Computed values

r²SCAN run on TmRh3C [Pm-3m] finished: mean Bader effective charge Q_B of Tm = 1.67 e, mean Bader effective charge Q_B of Rh = -0.30 e, mean Bader effective charge Q_B of C = -0.78 e
r2SCAN+U shifted to the HSE06 gap run on Cr1 Dy1 O3 [No. 62] finished: long-wavelength refractive index = 2.10, ion-clamped dielectric constant = 4.41, n(589 nm) = 2.14, birefringence in the long-wavelength limit = 0.035, optical birefringence at 589 nm = 0.038, Abbe number (ν_d) = 37
r2SCAN+rVV10 run on C7H11CuI2N2 [No. 12] finished: mass density = 2.73 g/cm3
r2SCAN+rVV10 shifted to the HSE06 gap run on CsTbZnTeSe2 [Cmcm] finished: real part of the refractive index for E ∥ a at 589 nm = 2.57, refractive index at 589 nm for light polarized along b = 2.38, n_c(589 nm) = 2.57